{"formula": "barium palladium hydride (Ba₂PdH₆)", "sg": "Cmce, #64", "xc": "PET-MAD-S 1.6 (machine-learned potential)", "lowest zone-centre optic mode frequency (negative when imaginary) [1/cm]": 56.81}
{"formula": "tungsten molybdenum silicide (W₂MoSi₆)", "sg": "C2/m, #12", "case": "(001) biaxial strain, ε_∥ = +1.5%, ε_⊥ = 0", "xc": "GGA-PBEsol", "mean nearest-neighbour distance [Å]": 2.614, "smallest first-neighbour distance of molybdenum [Å]": 2.619, "largest Mo–ligand distance in the first coordination shell [Å]": 2.659}
{"formula": "Zr₅AsPTe₄", "sg": "R3m, #160", "case": "biaxial ε_∥ = -1%, (0001) plane", "xc": "PBE+D3(BJ)", "cell volume per atom [Å3/atom]": 22.7}
{"formula": "cubic TiSrO₃", "sg": "Pm3̄m, #221", "case": "biaxial ε_∥ = +1%, (111) plane", "xc": "rigid-ion Morse (force field)", "E(ε) − E(0) [meV per atom]": 2.783, "average in-plane stress (tensile positive) [GPa]": 3.630}
{"formula": "strontium hafnium titanium oxide (Sr₂HfTiO₆)", "sg": "Fm3̄m, #225", "xc": "PET-OMAD-S (machine-learned potential)", "remark": "doubtful: the cells may differ in a second way, such as a distortion that only some of them made, so their differences needn't come from the stated change", "cell volume per atom [Å3/atom]": 12.7}
{"formula": "SnGeSb₄Te₈", "sg": "Cm, #8", "case": "(001) biaxial strain, ε_∥ = +2.4%, ε_⊥ = 0", "xc": "GGA-PBEsol", "E(ε) − E(0) [meV per atom]": 9.997, "average in-plane stress (tensile positive) [GPa]": 1.941}
{"formula": "silver sulfide (Ag₂S)", "sg": "Fm3̄m, #225", "xc": "GGA-PBEsol", "crystallographic density D_x [g/cm^3]": 7.268, "mean nearest-neighbour distance [Å]": 2.639, "unit-cell parameter a [Å]": 6.095, "average distance from the S site to its 8 nearest neighbors [Å]": 2.639, "lab value": "density = 6.68 g/cm³ (high-argentite, I, cubic, 873 K, X-ray density), a = 6.269 Å (high argentite, cubic)"}
{"formula": "AlGaAsSb", "sg": "R3m, #160", "case": "biaxial ε_∥ = +2.4%, (0001) plane", "xc": "GGA-PBEsol", "E(ε) − E(0) [meV per atom]": 10.75, "average in-plane stress (tensile positive) [GPa]": 2.703}